Computed values

Compound; Symmetry; Case; Functional; Remark; Calculated bandgap [eV]; observed
β-MnB; -; under uniaxial strain of -0.75% in the [010] direction; optPBE-vdW; -; 0.00; unstrained MnB (Pnma): band gap 0 eV (a metal, no gap)
tetragonal intermetallic Y12AlSn3; #123; +3.38% shear, axes [110] and [001]; hybrid DFT (HSE06); -; 0.00; -
HfZrSn2S8; P2/m; +6.75% shear strain between [100] and [010]; HSE06+D3; -; 1.00; -
In3AlN2As2; P3m1; -; DFT (LDA); -; 0.00; -
rhombohedral Ga6InSb5As2; #160; -1.5% biaxial strain parallel to (0001); DFT (r2SCAN); -; 0.00; -
orthorhombic intermetallic V5Rh6Ni; #71; under uniaxial strain of -1% in the [100] direction; DFT-PBEsol; -; 0.00; -
tetragonal intermetallic HfFe4Al8; #139; pressure: 5 GPa; HISS; -; 0.00; -
triclinic C22H24Te4; #2; -; HSE06+D3(BJ); doubtful: the cell isn't fully relaxed; 1.64; -
trigonal PbAs2O6; #162; -; rMS-RPBEl; -; 2.81; -
monoclinic C2H5Cl; #14; pressure: 3 GPa; B3PW91; -; 7.38; -
TaTi2S2Se4; Cm; -; r2SCAN+D3(BJ); -; 0.00; -
monoclinic intermetallic Ir3AgCu4; #8; -1% biaxial strain parallel to (001); hybrid DFT (HSE06); -; 0.00; -
hexagonal molybdenum iridium silicide (MoIrSi); #189; -; DFT (LDA); -; 0.00; -
tetragonal ordered Mg2Sc3Hf0.5Zr0.5; #139; +2% biaxial strain parallel to (001); hybrid DFT (HSE06); -; 0.00; -
monoclinic intermetallic MnCo2Ni8; #12; -; vdW-DF-cx; -; 0.00; -
GaAl4N5; I-4; +3% uniaxial strain along [110]; hybrid DFT (HSE06); -; 4.41; -
orthorhombic Br3F; #36; pressure: 2 GPa; GLLB-SC; -; 2.68; -
cubic silver manganese iodide (Ag2MnI6); #225; -; DFT-PBEsol; -; 0.00; -
Hg6ZnCd5Se4Te8; Fmm2; -; SOGGA11; -; 0.62; -
trigonal indium tin chromium fluoride (InSnCrF6); #143; -; DD-RSH-CAM; -; 5.00; -
monoclinic lanthanum indium chloride (LaInCl6); #15; -; r2SCAN+D3(BJ); -; 4.07; -
Li3NbO4; I-43m; -; DD-RSH-CAM; -; 7.30; -
monoclinic potassium sodium silver carbide (K2NaAg3C6); #12; -; GW (G0W0 from HSE06); -; 4.10; -
PtSCl2; P-1; +2.4% biaxial strain in the (100) plane; hybrid DFT (HSE06); -; 2.78; -
monoclinic C3H3ClN2O3; #11; -; HSE12+SOC; -; 4.66; -
trigonal ordered NbSe0.75S1.25; #156; -; HSE06+D3(BJ); -; 0.00; -
rhombohedral intermetallic MnPd2Al4; #166; opposite spins on successive (0001) layers; hybrid DFT (HSE06); -; 0.00; -
trigonal ordered Cd0.5Hg0.5S0.25Te0.75; #156; +0.5% biaxial strain parallel to (0001); hybrid DFT (HSE06); -; 0.26; -
orthorhombic intermetallic NbRuIrCu; #47; -; WC; -; 0.00; -
trigonal lead tin selenide (PbSn2Se3); #164; -; mBEEF; -; 0.00; -
PbTaNO2; P4/mmm; -; HSE06@PBE; -; 1.37; -
orthorhombic hafnium cadmium carbide (Hf3CdC); #63; -; hybrid DFT (HSE06); -; 0.00; -